Computed values

HSE06//r2SCAN+rVV10 predicts that (111)-oriented bixbyite Y2O3 with 4.6 oxygen atoms per nm² of its clean surface exchanged for chlorine at 2 Cl per O (in-plane supercell area: 1.94 nm2) (remark: a rebuilt layer, which a real surface needn't reach) has a highest occupied energy level in the top half of the slab with respect to vacuum of -8.29 eV and a CBM of the slab's upper half vs. vacuum of -2.77 eV. r2SCAN+rVV10 predicts that the β-Si3N4(0001) surface with initial F and NH coverages of 6.0 and 6.0 nm⁻², respectively, after uptake of 4.0 HF per nm² (in-plane supercell area: 1.50 nm2) (remark: a rebuilt layer, which a real surface needn't reach) has a highest occupied energy level in the top half of the slab with respect to vacuum of -6.47 eV and a CBM of the slab's upper half vs. vacuum of -1.24 eV. r2SCAN+rVV10 predicts that an initially adsorbate-free β-Ga2O3(010) surface in a rearranged configuration, at an adsorbed HF loading of 5.1/nm² (in-plane supercell area: 1.37 nm2) (remark: a rebuilt layer, which a real surface needn't reach) has a highest occupied energy level in the top half of the slab with respect to vacuum of -8.40 eV and a CBM of the slab's upper half vs. vacuum of -4.24 eV. HSE06//r2SCAN+rVV10 predicts that an originally bare rutile-type SnO2(110) slab with 4.7 O nm⁻² removed and 2 Cl added in place of each (in-plane supercell area: 1.29 nm2) (remark: sensitive to the slab's thickness) has a highest occupied energy level in the top half of the slab with respect to vacuum of -7.24 eV and a CBM of the slab's upper half vs. vacuum of -5.61 eV. HSE06//r2SCAN+rVV10 predicts that a reconstructed, F-bearing fluorinated monoclinic ZrO2(-111) surface with 0.8 HF adsorbed per nm² (in-plane supercell area: 1.33 nm2) (remark: a rebuilt layer, which a real surface needn't reach) has a highest occupied energy level in the top half of the slab with respect to vacuum of -10.43 eV and a CBM of the slab's upper half vs. vacuum of -4.19 eV. HSE06//r2SCAN+rVV10 gives initially bare wurtzite ZnO(10-10), after replacing 6.0 O per nm² by 2 Cl each (1.34 nm² cell) a highest occupied energy level in the top half of the slab with respect to vacuum of -8.23 eV and a CBM of the slab's upper half vs. vacuum of -4.30 eV. HSE06//r2SCAN+rVV10 gives an amorphous InGaZnO4 slab with 3.4 H adatoms per nm² on its originally bare surface (in-plane supercell area: 1.16 nm2) (remark: a rebuilt layer, which a real surface needn't reach; one patch of a glass that a learned potential made) a highest occupied energy level in the top half of the slab with respect to vacuum of -5.93 eV and a CBM of the slab's upper half vs. vacuum of -4.16 eV. HSE06//r2SCAN+rVV10 gives Si(100)-(2×1), with one H on each dimer atom, after replacing 3.4 H per nm² by I (1.18 nm² cell) (remark: r2SCAN+rVV10 missed its lab check on level shifts) a highest occupied energy level in the top half of the slab with respect to vacuum of -6.01 eV and a CBM of the slab's upper half vs. vacuum of -4.18 eV. HSE06//r2SCAN+rVV10 predicts that initially bare bixbyite In2O3(111), after adsorbing 5.1 HBr per nm² (1.78 nm² cell) (remark: a rebuilt layer, which a real surface needn't reach) has a highest occupied energy level in the top half of the slab with respect to vacuum of -7.66 eV and a CBM of the slab's upper half vs. vacuum of -4.60 eV. r2SCAN+rVV10 predicts that the surface of amorphous HfO2, initially clean, on which O atoms at an areal density of 2.5 nm⁻² have each been replaced with 2 F (in-plane supercell area: 1.20 nm2) (remark: a rebuilt layer, which a real surface needn't reach; one patch of a glass that a learned potential made) has a highest occupied energy level in the top half of the slab with respect to vacuum of -7.18 eV and a CBM of the slab's upper half vs. vacuum of -2.83 eV. HSE06//r2SCAN+rVV10 gives hydroxylated anatase TiO2(001), with 4.7 terminal OH per nm², after adsorbing 0.8 HF per nm² (1.28 nm² cell) (remark: a rebuilt layer, which a real surface needn't reach) a highest occupied energy level in the top half of the slab with respect to vacuum of -8.61 eV and a CBM of the slab's upper half vs. vacuum of -4.63 eV. r2SCAN+rVV10 predicts that initially bare GaN(10-10), after adsorbing 6.1 HF per nm² (0.99 nm² cell) has a highest occupied energy level in the top half of the slab with respect to vacuum of -8.17 eV and a CBM of the slab's upper half vs. vacuum of -4.51 eV.